Simulation summary

At the PBE0-D3(BJ)//ωB97X-D3(BJ) level, the gas-phase dipolar dissociation e⁻ + Sb(tBu)Cl2 → SbCl2⁻ + tBu⁺ + e⁻ (remark: not checked against measurements; a ground state's spin is unsure) shows a thermochemical threshold energy at 0 K of 7.09 eV.
At the r2SCAN with HSE06 band edges level, a Rh-for-In substitution (Rh_In) in InAl3P4 in P-43m (ordered alloy, at the chemical-potential limit that minimizes the defect formation energy, μ_Rh = -1.3 eV and μ_In = -0.3 eV referenced to the elements) (remark: the defect may not keep this charge in a larger cell; an unsure finite-size correction; not checked against measurements) shows a formation energy with Fermi level at valence band top (charge -3) of 9.48 eV.
At the r2SCAN+rVV10 level, the reaction Li* + F* + PEt3(g) → Li vacancy + LiF(PEt3)(g) at a top Li atom (originally bonded to 5 F) on LiF(100) (1.18 nm² cell) (remark: not checked against measurements) shows an overall reaction energy per atom removed of 3.39 eV.
At the rev-vdW-DF2//r2SCAN+rVV10 level, the etch step (*C)3CH + Cl(g) → (*C)3C• + HCl(g) (Cl• taking H) on C(111):H diamond surface, one H per top C atom (simulation cell with a 0.88 nm² cross-section parallel to the surface) (remark: not checked against measurements; without the halogen atom's spin-orbit coupling) shows a reaction energy (from the separated reactants to the separated products) of -0.15 eV.
According to r2SCAN on HSE06 geometries, a Li–Sc defect pair (Li_Al–Sc_Al) in aluminium nitride (AlN) (charge -1, spin 1/2, about Cs symmetry, nucleus: N with 3 Al at 1.82 to 1.85 Å and 1 Li at 1.95 Å, 3.21 Å from the atom with the most spin, mean of 2 alike) (remark: in a test radical the isotropic part was over 25% off the all-electron value) has an isotropic ¹⁴N hyperfine coupling a of 6.35 MHz and an axial ¹⁴N hyperfine coupling b (A∥ = a + 2b) of 3.78 MHz.
According to HSE06, an O atom (bonded to 3 Hf at 2.10 to 2.19 Å; 2.4 Å from the defect's centre; 2.0 Å into the amorphous HfO2 from the interface) at an O vacancy (charge +2; 3.3 Å into the amorphous HfO2 from the interface) in a stack of bilayer of a-HfO2 on top of a-InGaZnO4 (remark: one small model of the interface) has an intrinsic-atomic-orbital (IAO) charge of O (ground state) of -0.81 e.
According to ωB97X-D3(BJ), the transition state of the gas-phase abstraction Nb(CH3)3Cl2 + H → Nb(CH2)(CH3)2Cl2 + H2 (doublet path) has a magnitude of the imaginary frequency of 1349 cm-1, a total Hirshfeld charge on the first reactant's atoms of -0.01 e and a net spin population on the first reactant's atoms of 0.56.
According to rev-vdW-DF2//r2SCAN+rVV10, the etch step (*Si)SiBr3 + HBr(g) → *SiH + SiBr4(g) (HBr breaking the last Si-Si back bond; once the site has reacted with 2 HBr) on H-covered Si(111) with one adatom bound to each topmost Si (computational cell spanning 1.15 nm² in the surface plane) (remark: r2SCAN+rVV10 missed its lab check on barriers; may include the relief of strain in an etched pit) has a reverse barrier (from the adsorbed products) of 2.60 eV.
According to rev-vdW-DF2//r2SCAN+rVV10, the reaction N-Zr(C5H5)(NH2)(NMe2)* + NH3 → N-Zr(C5H5)(NH2)2* + HNMe2 (co-reactant's ligand exchange; following N-H* + ZrCp(NMe2)3 → N-Zr(C5H5)(NMe2)2* + HNMe2 and then N-Zr(C5H5)(NMe2)2* + NH3 → N-Zr(C5H5)(NH2)(NMe2)* + HNMe2; the grafted Zr is bonded to one NH of the surface) on β-Si3N4(0001) with 6.0 NH2 and 6.0 NH per nm² (1.50 nm² cell) (remark: r2SCAN+rVV10 missed its lab check on barriers) has an activation barrier (from the adsorbed state) of 0.95 eV, a transition-state energy (relative to the separated reactants) of 0.58 eV and a reverse barrier (from the adsorbed products) of 0.40 eV.
According to optB86b-vdW, a 4-layer stack of InSe in AbbA CaaC BccB CbbC stacking (sites labeled bottom to top, uppercase for anions and lowercase for cations) (remark: not checked against measurements; sensitive to the choice of valence shells) has an interlayer binding energy (per interface) of 18.72 meV/Å².
At the HSE06 level, an O atom (bonded to 2 Hf at 1.93 to 1.96 Å with an angle of 151°; 4.8 Å from the defect's centre; 4.7 Å into the amorphous HfO2 from the interface) at an O vacancy (charge 0; 0.5 Å into the amorphous HfO2 from the interface) in a stack of bilayer of a-HfO2 on top of a-Al2O3 (remark: one small model of the interface) shows an intrinsic-atomic-orbital (IAO) charge of O (ground state) of -0.73 e.
At the r2SCAN ΔSCF on r2SCAN+rVV10 geometries level, a surface Zr atom (bonded to 6 O, and to O of the adsorbate; 1.3 Å below the adsorbate-free surface's top heavy atom) beside intact adsorbed H2O2 on clean m-ZrO2(-111) (areal coverage of 0.75 per square nanometer) (remark: its lab check passed, but had no case like this; its calibration, in a metal, may not carry over; at best metastable, as a reacted form is lower; less sure for a transition metal in a compound) shows a core-level Zr 3d5/2 binding energy (from the vacuum level of the adsorbate-free surface, calibrated to one measured line) of 186.73 eV.
According to DD-PBE0 on HSE06 geometries, Al on Si's site next to a vacancy of O in HfSiO4 in I41/amd (charge 0, spin 1/2, about Cs symmetry, nucleus: O with 1 Si at 1.65 Å and 2 Hf at 2.15 to 2.24 Å, 3.85 Å from the atom with the most spin) (remark: the sign means little, as η is near 1) has a quadrupole coupling eQVzz/h of ¹⁷O of 3.52 MHz.
At the LAK on r2SCAN geometries level, an O atom (bonded to 2 Ga and 2 Zn; 3.56 Å from the defect) at interstitial H (charge -1; as a hydroxyl; nearest metals Zn at 2.7 Å, Ga at 2.7 Å, Ga at 2.9 Å, In at 2.9 Å and Ga at 3.2 Å) in amorphous In-Ga-Zn oxide (In:Ga:Zn = 1:3:2) (remark: such values missed their lab check; a learned potential made the glass; metals trap two of the electrons, and in HSE06 such forms are almost never as stable as charge +1) shows a quadrupole coupling C_Q of ¹⁷O of -2.78 MHz.
At the HSE06 on r2SCAN geometries level, a Ga atom (bonded to 5 O; to 4 O without the defect; 3.70 Å from the defect) at interstitial H (charge -1; as H on metal; nearest metals Ga at 1.6 Å, Zn at 1.8 Å, Ga at 3.0 Å, Ga at 3.1 Å and Ga at 3.2 Å) in amorphous gallium zinc oxide with an atomic Ga:Zn ratio of 2:1 (remark: such values missed their lab check; a learned potential made the glass; usually not the lowest form at this charge; includes a lasting rearrangement of the glass) shows a quadrupole coupling C_Q of ⁷¹Ga of 15.5 MHz.
At the optB86b-vdW on r2SCAN geometries level, Cr on Ni's site in NiSi in Pnma (remark: not checked against measurements) shows a solution energy (against bulk Cr and bulk Ni) of 1.18 eV.
According to HSE06 on r2SCAN geometries, an O atom (bonded to 3 In; 2.11 Å from the defect) at interstitial H (charge +1; as a hydroxyl; nearest metals In at 2.5 Å, In at 2.6 Å, In at 2.7 Å, In at 2.8 Å and In at 3.2 Å) in amorphous indium zinc oxide with an atomic In:Zn ratio of 5:1 (remark: such values missed their lab check; a learned potential made the glass; the sign means little, as η is near 1) has a quadrupole coupling C_Q of ¹⁷O of 2.74 MHz.
At the RPBE on r2SCAN geometries level, the recoil ejection of HfF5 from the surface of reconstructed bare monoclinic HfO2(001) with O then replaced by 2 F at 8.5 per nm² (outward-normal kick to the whole HfF5 group incl. shared ligands, 1 Hf-O, 1 Hf-F and 5 F-Hf bonds to the surface, Hf 1.57 Å below the highest atom, 1.06 nm² cell, 0 K) (remark: not checked against measurements) shows a frozen-atom removal energy (to take neutral HfF5 far away with every atom frozen) of 10.53 eV.
According to r2SCAN on HSE06 geometries, a Fe–Zn defect pair (Fe_Ga–Zn_Ga) in monoclinic gallium sesquioxide (charge -1, spin 5/2, on the Ga site with 4 O at a mean 1.84 Å and the Ga site with 6 O at a mean 2.00 Å, about C1 symmetry, nucleus: O with 1 Fe at 1.88 Å, 1 Ga at 1.89 Å and 1 Zn at 1.93 Å, 1.88 Å from the atom with the most spin) (remark: in a test radical the isotropic part was over 25% off the all-electron value) has an isotropic ¹⁷O hyperfine coupling a of -16.5 MHz and an axial ¹⁷O hyperfine coupling b (A∥ = a + 2b) of -2.42 MHz.
At the r2SCAN level, a Zn atom (bonded to 4 O; 3.75 Å from the defect) at an O vacancy with one H 3.4 Å away (charge -1; as H on metal; the missing O was bonded to 1 Ga and 3 Zn; the metals nearest to the vacant site are Zn at 1.5 Å, Ga at 1.6 Å, Zn at 2.8 Å, Zn at 3.3 Å and Zn at 3.4 Å) in amorphous InGaZnO_x (In/Ga/Zn molar ratio 1/1/2) (remark: not checked against measurements; a learned potential made the glass; metals trap two of the electrons, and in HSE06 such forms are almost never as stable as charge +1; without the cell's charged background, about 0.2 eV higher per unit of positive charge; with the core hole its sign may differ) shows an initial-state Zn 1s binding-energy shift (relative to its element's mean in the defect-free film) of 0.24 eV and an initial-state Zn 1s binding-energy shift (relative to the same atom without the defect) of 0.23 eV.
At the LAK on r2SCAN geometries level, an O atom (bonded to 3 In and 1 Zn; 3.00 Å from the defect) at an O vacancy (charge 0; the missing O was bonded to 2 In and 2 Zn; nearest metals Zn at 1.7 Å, In at 1.8 Å, In at 2.1 Å, Zn at 2.3 Å and Zn at 3.0 Å) in amorphous In-Zn oxide (In:Zn = 1:1) (remark: such values missed their lab check; a learned potential made the glass) shows a quadrupole coupling C_Q of ¹⁷O of -1.51 MHz.
At the r2SCAN+rVV10 level, a top Hf atom (originally bonded to 6 F) carrying 2 Cl (the surface has 2 F fewer) on HfF4 (-111) (simulation cell with a 1.78 nm² cross-section parallel to the surface) shows a Bader charge of the Hf atom of 2.72 e, a total Bader charge of the ligands of -1.19 e, an outward displacement of the Hf atom of 0.00 Å, a length of the Hf atom's shortest bond to the surface of 2.06 Å and a number of the Hf atom's remaining bonds to the surface of 4.
According to r2SCAN+rVV10, the band of the Si-O stretch of O bonded to Hf and Si (mixed with the Hf-O stretch of O bonded to Hf and Si; one mode per cell) at the reacting site before the step O-HfI3* + NH3 → O-HfI2(NH2)* + HI (earlier: HfI4 binds at O-H and loses I as HI) on (101)-oriented alpha-cristobalite SiO2 with 4.9 Q3 Si-OH surface sites per nm² (cell covering 1.6 square nanometres) (remark: such values missed their lab check in r2SCAN+rVV10) has a harmonic wavenumber of 1018 cm-1 and a harmonic wavenumber with D in place of H of 1019 cm-1.
At the LC-ωPBE-D3(BJ)/SMD//B3LYP-D4 level, HF-induced splitting of Al(OH)2(H2O)-PH2 (AlP model cluster) at its Al–P bond under aqueous conditions (with 3 extra explicit water molecules and 1 M etchant, route where the new group first attaches to the metal) (remark: this method missed its lab check; the change with temperature is unreliable; the metal has fewer neighbors than in many solids, so may react far more easily than its film; the metal may hold too few waters; ωB97M-V's barriers on metals are below measured ones) shows a log10 of the Eyring rate per bond in s⁻¹ (80 °C, 1 mol/L of etchant) of 7.3.